DFT results

orthorhombic rubidium iron fluoride RbFeF$_3$ (space group No. 65) / PBEsol+U+V / d share of the valence-band top by PBEsol+U+V: 80 % / mean U by linear response: 6.75 eV / mean V to the ligands by linear response: 1.32 eV
rhombohedral aluminum chromium oxide Al$_3$CrO$_6$ (space group No. 146) / PBEsol+U+V / d share of the valence-band top by PBEsol+U+V: 10 % / mean U by linear response: 6.33 eV / mean V to the ligands by linear response: 0.93 eV
monoclinic FeCO$_3$ (iron carbonate) (space group No. 15) / PBEsol+U+V / d share of the valence-band top by PBEsol+U+V: 16 % / mean U by linear response: 7.47 eV / mean V to the ligands by linear response: 0.94 eV
rhombohedral MnSn(BO$_3$)$_2$ (space group No. 148) / PBEsol+U+V / d share of the valence-band top by PBEsol+U+V: 18 % / mean U by linear response: 6.67 eV / mean V to the ligands by linear response: 0.84 eV
kutnohorite CaMn(CO$_3$)$_2$ / PBEsol+U+V / d share of the valence-band top by PBEsol+U+V: 14 % / mean U by linear response: 6.90 eV / mean V to the ligands by linear response: 1.03 eV
CaFeO2 (space group P-421m) / PBEsol+U+V / d share of the valence-band top by PBEsol+U+V: 29 % / mean U by linear response: 7.28 eV / mean V to the ligands by linear response: 1.29 eV
monoclinic MnP$_2$O$_5$F$_2$ (space group No. 5) / PBEsol+U+V / d share of the valence-band top by PBEsol+U+V: 9 % / mean U by linear response: 7.90 eV / mean V to the ligands by linear response: 1.97 eV
monoclinic FeS$_2$O$_6$F$_2$ (space group No. 5) / PBEsol+U+V / d share of the valence-band top by PBEsol+U+V: 9 % / mean U by linear response: 8.27 eV / mean V to the ligands by linear response: 1.44 eV
orthorhombic iron zirconium fluoride FeZrF$_6$ (space group No. 71) / PBEsol+U+V / d share of the valence-band top by PBEsol+U+V: 84 % / mean U by linear response: 7.45 eV / mean V to the ligands by linear response: 1.46 eV
monoclinic FeB$_2$O$_3$F$_2$ (space group No. 8) / PBEsol+U+V / d share of the valence-band top by PBEsol+U+V: 47 % / mean U by linear response: 7.06 eV / mean V to the ligands by linear response: 1.00 eV
orthorhombic copper cobalt oxide Cu$_2$CoO$_3$ (space group No. 59) / PBEsol+U+V / d share of the valence-band top by PBEsol+U+V: 17 % / mean U by linear response: 7.28 eV / mean V to the ligands by linear response: 0.71 eV
lithiated spinel lithium manganese(III) oxide / PBEsol+U+V / d share of the valence-band top by PBEsol+U+V: 23 % / mean U by linear response: 6.48 eV / mean V to the ligands by linear response: 0.86 eV